Computed values

Sb6STe8 [C2/m], sheet, 2 layers
functional: DFT-LDA
CBM depth below vacuum: 4.40 eV

rhombohedral NbTaLi₂O₆(11-20) surface [R-3], 10.3 Å film
functional: DFT-LDA
CBM depth below vacuum: 4.17 eV